Calculated properties

Sc$_{3}$HfNb$_{2}$P$_{6}$ (space group C2/m)
functional: DFT (r2SCAN)
mean distance from the Nb site to its 6 nearest neighbours: 2.574 Å